First-principles data

| crystal | case | functional | remark | XPS chemical shift of Al 2p3/2 from the substrate component [eV] |
|---|---|---|---|---|
| bare RuAl(110) | surface Al atom (bonded to 6 Ru and 4 Al, and to Mg of the adsorbate; 0.1 Å below the adsorbate-free surface's top heavy atom) beside reacted MgCp2 (split into C5H5Mg (on Al and Ru) and C5H5 (on Ru)), coverage 1.00 per nm² | PBEsol ΔSCF on r²SCAN+rVV10 geometries | its lab check passed, but had no case like this; other products may be lower | 0.10 |
| hydroxyl-covered (0001) face of alpha-Al2O3 bearing 15.3 bridged OH groups per square nanometre | Al atom (in C3H8AlO2; bonded to 2 O, and to 3 O of the surface) of the adsorbed product of the step O-AlMe(OiPr)* + H2O → O-Al(OH)(OiPr)* + CH4 (earlier: AlMe2(OiPr) monomer binds at O-H and loses Me as CH4), 0.73 nm⁻² coverage | HSE06 ΔSCF on r²SCAN+rVV10 geometries | its lab check passed, but had no case like this; the product may have lower forms | 0.26 |